DFT results

1. InP, zirconium diffusing interstitially, path: the lowest for long-range travel, charge +4: hybrid DFT (HSE06) (remark: the same calculation in r2SCAN missed its lab check) migration volume (positive if pressure raises the barrier) 2.0 Å³, slope of the migration barrier with tensile biaxial strain in the (001) plane -8 meV/%, slope of the migration barrier with tensile strain under uniaxial stress along [110] (minimum over orientations) -32 meV/%, slope of the migration barrier with tensile strain under uniaxial stress along [110] (maximum over orientations) 24 meV/%
2. cubic BAs, silicon diffusing interstitially, path: the lowest for long-range travel, charge 0: DFT-PBEsol (remark: a rival form or path lies close; not checked against measurements) migration volume (positive if pressure raises the barrier) -2.3 Å³, slope of the migration barrier with tensile biaxial strain in the (001) plane (minimum over orientations) -28 meV/%, slope of the migration barrier with tensile biaxial strain in the (001) plane (maximum over orientations) 146 meV/%, slope of the migration barrier with tensile strain under uniaxial stress along [110] (minimum over orientations) -80 meV/%, slope of the migration barrier with tensile strain under uniaxial stress along [110] (maximum over orientations) 100 meV/%
3. bcc Ta, vacancy-mediated rhenium diffusion on the tantalum sublattice, path: the lowest for long-range travel: DFT-PBEsol (remark: this method missed its lab check) migration volume (positive if pressure raises the barrier) 1.0 Å³, slope of the migration barrier with tensile biaxial strain in the (110) plane (minimum over orientations) -18 meV/%, slope of the migration barrier with tensile biaxial strain in the (110) plane (maximum over orientations) -8 meV/%, slope of the migration barrier with tensile strain under uniaxial stress along [100] -4 meV/%
4. Ag (space group Fm-3m), In migration by the vacancy mechanism, path: the lowest for long-range travel, on Ag's site, paired with a vacancy of Ag: DFT (r2SCAN) (remark: a rival form or path lies close; the same calculation in PBEsol missed its lab check) migration volume (positive if pressure raises the barrier) 3.1 Å³, slope of the migration barrier with tensile biaxial strain in the (111) plane (minimum over orientations) -26 meV/%, slope of the migration barrier with tensile biaxial strain in the (111) plane (maximum over orientations) -18 meV/%, slope of the migration barrier with tensile strain under uniaxial stress along [100] (minimum over orientations) -54 meV/%, slope of the migration barrier with tensile strain under uniaxial stress along [100] (maximum over orientations) 23 meV/%
5. o-HfO2 (space group No. 29), vacancy-mediated sulfur diffusion on the oxygen sublattice, path: the lowest for long-range travel along one line, charge 0: DFT-PBEsol (remark: a rival form or path lies close; not checked against measurements) migration volume (positive if pressure raises the barrier) 7.9 Å³, slope of the migration barrier with tensile biaxial strain in the (001) plane -66 meV/%, slope of the migration barrier with tensile strain under uniaxial stress along [100] 7 meV/%
6. alpha-Al2O3, manganese diffusing interstitially, path: the lowest for long-range travel within one plane, charge +1: hybrid DFT (HSE06) (remark: a change of spin could lower the barrier; a rival form or path lies close; not checked against measurements) migration volume (positive if pressure raises the barrier) 9.1 Å³
7. zinc-blende ZnS, nitrogen diffusing interstitially, path: the lowest for long-range travel, charge -1: hybrid DFT (HSE06) (remark: a rival form or path lies close; not checked against measurements) migration volume (positive if pressure raises the barrier) 0.8 Å³, slope of the migration barrier with tensile biaxial strain in the (001) plane (minimum over orientations) -77 meV/%, slope of the migration barrier with tensile biaxial strain in the (001) plane (maximum over orientations) 47 meV/%, slope of the migration barrier with tensile strain under uniaxial stress along [110] (minimum over orientations) -50 meV/%, slope of the migration barrier with tensile strain under uniaxial stress along [110] (maximum over orientations) 46 meV/%
8. cubic Y2O3, vacancy-mediated beryllium diffusion on the yttrium sublattice, path: the lowest for long-range travel, charge -4: DFT-PBEsol (remark: the pair may not be bound; a rival form or path lies close; not checked against measurements) migration volume (positive if pressure raises the barrier) 2.5 Å³, slope of the migration barrier with tensile biaxial strain in the (001) plane (minimum over orientations) -152 meV/%, slope of the migration barrier with tensile biaxial strain in the (001) plane (maximum over orientations) 94 meV/%, slope of the migration barrier with tensile strain under uniaxial stress along [110] (minimum over orientations) -106 meV/%, slope of the migration barrier with tensile strain under uniaxial stress along [110] (maximum over orientations) 51 meV/%
9. rutile GeO2, vacancy-mediated sulfur diffusion on the oxygen sublattice, path: the lowest for long-range travel, charge 0: hybrid DFT (HSE06) (remark: a rival form or path lies close; not checked against measurements) migration volume (positive if pressure raises the barrier) 13.9 Å³, slope of the migration barrier with tensile biaxial strain in the (001) plane -289 meV/%, slope of the migration barrier with tensile strain under uniaxial stress along [100] (minimum over orientations) -93 meV/%, slope of the migration barrier with tensile strain under uniaxial stress along [100] (maximum over orientations) -66 meV/%
10. GaAs, nitrogen diffusing interstitially, path: the lowest for long-range travel, charge -1: hybrid DFT (HSE06) (remark: the same calculation in r2SCAN missed its lab check) migration volume (positive if pressure raises the barrier) 3.5 Å³, slope of the migration barrier with tensile biaxial strain in the (001) plane (minimum over orientations) -35 meV/%, slope of the migration barrier with tensile biaxial strain in the (001) plane (maximum over orientations) 16 meV/%, slope of the migration barrier with tensile strain under uniaxial stress along [110] (minimum over orientations) -34 meV/%, slope of the migration barrier with tensile strain under uniaxial stress along [110] (maximum over orientations) 49 meV/%
11. GaP, antimony diffusing interstitially, path: the lowest for long-range travel, charge +1: DFT (r2SCAN) (remark: a rival form or path lies close; not checked against measurements) migration volume (positive if pressure raises the barrier) -3.6 Å³, slope of the migration barrier with tensile biaxial strain in the (001) plane (minimum over orientations) 13 meV/%, slope of the migration barrier with tensile biaxial strain in the (001) plane (maximum over orientations) 27 meV/%, slope of the migration barrier with tensile strain under uniaxial stress along [110] (minimum over orientations) -76 meV/%, slope of the migration barrier with tensile strain under uniaxial stress along [110] (maximum over orientations) 89 meV/%
12. rhombohedral LaAlO3 (space group R-3c), Mn migration by the interstitial mechanism, path: the lowest for long-range travel, charge +2: DFT (r2SCAN) (remark: rough, as the host's stress is far from linear; a rival form or path lies close; not checked against measurements) migration volume (positive if pressure raises the barrier) 3.2 Å³
13. Cu2O (space group Pn-3m), K migration by the interstitial mechanism, path: the lowest for long-range travel, charge +1: DFT (r2SCAN) (remark: a rival form or path lies close; not checked against measurements) migration volume (positive if pressure raises the barrier) -12.0 Å³, slope of the migration barrier with tensile biaxial strain in the (001) plane (minimum over orientations) -50 meV/%, slope of the migration barrier with tensile biaxial strain in the (001) plane (maximum over orientations) 61 meV/%, slope of the migration barrier with tensile strain under uniaxial stress along [110] (minimum over orientations) -71 meV/%, slope of the migration barrier with tensile strain under uniaxial stress along [110] (maximum over orientations) 50 meV/%
14. wurtzite BeO (space group P63mc), Cr migration by the interstitial mechanism, path: the lowest for long-range travel within one plane, charge +3: DFT-PBEsol (remark: a rival form or path lies close; not checked against measurements) migration volume (positive if pressure raises the barrier) -0.5 Å³
15. Ni, vacancy-mediated chromium diffusion on the nickel sublattice, path: the lowest for long-range travel: DFT-PBEsol (remark: a rival form or path lies close; the same calculation in RPBE missed its lab check) migration volume (positive if pressure raises the barrier) 1.6 Å³, slope of the migration barrier with tensile biaxial strain in the (111) plane (minimum over orientations) -35 meV/%, slope of the migration barrier with tensile biaxial strain in the (111) plane (maximum over orientations) -31 meV/%, slope of the migration barrier with tensile strain under uniaxial stress along [100] (minimum over orientations) -87 meV/%, slope of the migration barrier with tensile strain under uniaxial stress along [100] (maximum over orientations) 35 meV/%
16. diamond (C), molybdenum diffusing interstitially, path: the lowest for long-range travel, charge 0: DFT-PBEsol (remark: the same calculation in r2SCAN missed its lab check) migration volume (positive if pressure raises the barrier) 1.4 Å³, slope of the migration barrier with tensile biaxial strain in the (001) plane (minimum over orientations) -330 meV/%, slope of the migration barrier with tensile biaxial strain in the (001) plane (maximum over orientations) 100 meV/%, slope of the migration barrier with tensile strain under uniaxial stress along [110] (minimum over orientations) -291 meV/%, slope of the migration barrier with tensile strain under uniaxial stress along [110] (maximum over orientations) 150 meV/%